Calculated properties

At the r2SCAN+SOC level, holes in tetragonal BaS3 (space group P-421m) shows an absolute Seebeck coefficient S(T = 900 K) at doping level N = 1e+18 cm⁻³ of 777 μV K⁻¹, an absolute Seebeck coefficient S(T = 900 K) at doping level N = 1e+19 cm⁻³ of 578 μV K⁻¹, an absolute Seebeck coefficient S(T = 900 K) at doping level N = 1e+20 cm⁻³ of 382 μV K⁻¹ and an absolute Seebeck coefficient S(T = 900 K) at doping level N = 1e+21 cm⁻³ of 196 μV K⁻¹. At the HSE06+SOC level, holes in monoclinic ordered Hg0.5Cd0.5O (space group C2/m) shows an absolute Seebeck coefficient S(T = 900 K) at doping level N = 1e+18 cm⁻³ of 838 μV K⁻¹, an absolute Seebeck coefficient S(T = 900 K) at doping level N = 1e+19 cm⁻³ of 640 μV K⁻¹, an absolute Seebeck coefficient S(T = 900 K) at doping level N = 1e+20 cm⁻³ of 442 μV K⁻¹ and an absolute Seebeck coefficient S(T = 900 K) at doping level N = 1e+21 cm⁻³ of 245 μV K⁻¹. At the r2SCAN+SOC level, electron carriers in tetragonal InAgTe2 (space group P-4m2) (remark: The undoped crystal's own electrons and holes change the coefficient by 10 μV/K or more up to 10¹⁸ per cm³ at 600 K and up to 10¹⁹ at 900 K, and the second set's often at heavier doping and lower temperature too. Those values hang on the gap, and on giving electrons and holes the same relaxation time. r2SCAN usually makes a gap too narrow. HSE06 gives these bands a gap of 0.45 eV) shows an absolute Seebeck coefficient S(T = 900 K) at doping level N = 1e+18 cm⁻³ of -122 μV K⁻¹, an absolute Seebeck coefficient S(T = 900 K) at doping level N = 1e+19 cm⁻³ of -176 μV K⁻¹ and an absolute Seebeck coefficient S(T = 900 K) at doping level N = 1e+20 cm⁻³ of -136 μV K⁻¹. According to HSE06+SOC, holes in rhombohedral ordered In0.5Ga0.5O (space group R-3m) has an absolute Seebeck coefficient S(T = 900 K) at doping level N = 1e+18 cm⁻³ of 67 μV K⁻¹, an absolute Seebeck coefficient S(T = 900 K) at doping level N = 1e+19 cm⁻³ of 77 μV K⁻¹ and an absolute Seebeck coefficient S(T = 900 K) at doping level N = 1e+20 cm⁻³ of 81 μV K⁻¹. According to HSE06+SOC, holes in orthorhombic VInMg2N4 (space group Pmn21) has an absolute Seebeck coefficient S(T = 900 K) at doping level N = 1e+18 cm⁻³ of 802 μV K⁻¹, an absolute Seebeck coefficient S(T = 900 K) at doping level N = 1e+19 cm⁻³ of 603 μV K⁻¹, an absolute Seebeck coefficient S(T = 900 K) at doping level N = 1e+20 cm⁻³ of 406 μV K⁻¹ and an absolute Seebeck coefficient S(T = 900 K) at doping level N = 1e+21 cm⁻³ of 216 μV K⁻¹. According to HSE06+SOC, holes in rhombohedral CdBa2B6O12 (space group R-3) has an absolute Seebeck coefficient S(T = 900 K) at doping level N = 1e+18 cm⁻³ of 805 μV K⁻¹, an absolute Seebeck coefficient S(T = 900 K) at doping level N = 1e+19 cm⁻³ of 607 μV K⁻¹, an absolute Seebeck coefficient S(T = 900 K) at doping level N = 1e+20 cm⁻³ of 408 μV K⁻¹ and an absolute Seebeck coefficient S(T = 900 K) at doping level N = 1e+21 cm⁻³ of 209 μV K⁻¹. According to r2SCAN+SOC, electron carriers in orthorhombic SrB2H8 (space group Pbcn) has an absolute Seebeck coefficient S(T = 900 K) at doping level N = 1e+18 cm⁻³ of -727 μV K⁻¹, an absolute Seebeck coefficient S(T = 900 K) at doping level N = 1e+19 cm⁻³ of -529 μV K⁻¹, an absolute Seebeck coefficient S(T = 900 K) at doping level N = 1e+20 cm⁻³ of -332 μV K⁻¹ and an absolute Seebeck coefficient S(T = 900 K) at doping level N = 1e+21 cm⁻³ of -147 μV K⁻¹. At the r2SCAN+SOC level, electron carriers in monoclinic CdCu2GeTe2S2 (space group C2) (remark: The undoped crystal's own electrons and holes change the coefficient by 10 μV/K or more up to 10¹⁸ per cm³ at 600 K and up to 10¹⁹ at 900 K, and the second set's often at heavier doping and lower temperature too. Those values hang on the gap, and on giving electrons and holes the same relaxation time. r2SCAN usually makes a gap too narrow. HSE06 gives these bands a gap of 0.97 eV) shows an absolute Seebeck coefficient S(T = 900 K) at doping level N = 1e+18 cm⁻³ of -180 μV K⁻¹, an absolute Seebeck coefficient S(T = 900 K) at doping level N = 1e+19 cm⁻³ of -249 μV K⁻¹ and an absolute Seebeck coefficient S(T = 900 K) at doping level N = 1e+20 cm⁻³ of -163 μV K⁻¹.